Calculated properties

r2SCAN+rVV10 with HSE06 band edges run on R-3m SnSb2Te4(0001)/Fm-3m ThO2(111) junction finished: valence band step from ThO2 to SnSb2Te4 = 2.11 eV, conduction band step from ThO2 to SnSb2Te4 = -3.70 eV
r2SCAN+rVV10 with HSE06 band edges run on I-4 ZnGa2Te4(001)/Pm-3m BaSnO3(110) junction, lattice match 4 finished: valence band step from BaSnO3 to ZnGa2Te4 = 2.37 eV, conduction band step from BaSnO3 to ZnGa2Te4 = 1.32 eV
r2SCAN+rVV10 with HSE06 band edges run on P-3m1 BaMg2As2(0001) on P4/nmm TmOI(001) (remark: 4f levels left out) finished: valence band step from TmOI to BaMg2As2 = 2.89 eV, conduction band step from TmOI to BaMg2As2 = 0.454 eV
r2SCAN+rVV10 with HSE06 band edges run on F-43m ZnSe(110)/Fddd RuAl2(001) junction, lattice match 2 finished: valence band step from RuAl2 to ZnSe = -1.73 eV, conduction band step from RuAl2 to ZnSe = 0.0163 eV